DFT-HSE06 gives a potassium-on-zirconium substitution in HZO in Cmmm a most positive stable charge of 1 e and a lowest stable charge state of -3 e.
r²SCAN+rVV10 predicts that the etch reaction 1/2 Cu2O(s) + CF3COOH(g) → Cu(CF3COO)(g) + 0.5 H2O(g) of Cu₂O (bulk) in Pn-3m has a net reaction energy per atom removed of 2.56 eV.
PBEsol ΔSCF on r²SCAN+rVV10 geometries gives a surface Cu atom (bonded to H and 8 Cu, and to Si of the adsorbate; 0.1 Å above the adsorbate-free surface's top heavy atom) beside reacted SiH2I2 (split into SiH2 (on Cu) and 2 × I (on Cu)) on bare Cu(100) (coverage 0.99 per nm²) (remark: its lab check passed, but had no case like this; other products may be lower) a Cu 2p3/2 core-level binding energy relative to EF (calibrated against one experimental peak) of 933.09 eV and a Cu 2p3/2 CLS relative to the substrate component of 0.28 eV.
LAK on r²SCAN geometries gives an In atom (bonded to 6 O; 2.94 Å from the defect) at interstitial H (charge -1; as H on metal; nearest metals In at 1.7 Å, In at 2.2 Å, In at 2.6 Å, In at 2.8 Å and In at 2.9 Å) in amorphous In₂O₃ (remark: such values missed their lab check, which had only other elements; a learned potential made the glass; usually not the lowest form at this charge) a nuclear quadrupole interaction constant C_Q(¹¹⁵In) of -128 MHz.